Simulation summary

With r2SCAN+rVV10, we obtain for the etch step (*O)2SiF2 + CF3(g) → (*O)SiF2(CF3) + *O• (CF3• breaking the Si-O back bond, from the Si side; once the site has reacted with 1 HF) on F-terminated α-cristobalite SiO2(101) (4.9 F nm⁻²) (1.63 nm² surface cell) (remark: this method missed its lab check on barriers; a lower path may exist; semilocal DFT tends to lower or remove radicals' barriers) a barrier height ΔE‡ above the adsorbed pre-reaction complex of 2.64 eV, an energy of the transition state with respect to the infinitely separated reactants of 2.44 eV, a backward barrier of 0.25 eV and a largest energy rise from any state to a later one on the reaction profile (overall barrier) of 2.64 eV.

With rev-vdW-DF2//r2SCAN+rVV10, we obtain for the etch step (*Ge)2(*GeH)Ge• + CHF3(g) → (*Ge)2(*GeH)GeF + CHF2(g) (the dangling bond taking F from CHF3) on Ge(100)-2×1 with the dangling bond of every dimer atom saturated by one H (1.28 nm² surface cell) (remark: r2SCAN+rVV10 missed its lab check on barriers; semilocal DFT tends to lower or remove radicals' barriers) a barrier height ΔE‡ above the adsorbed pre-reaction complex of 1.23 eV, an energy of the transition state with respect to the infinitely separated reactants of 1.05 eV, an activation energy of the reverse reaction starting from the adsorbed products of 0.53 eV and an overall activation energy (maximum energy rise from any state to any later state, desorption included) of 1.23 eV.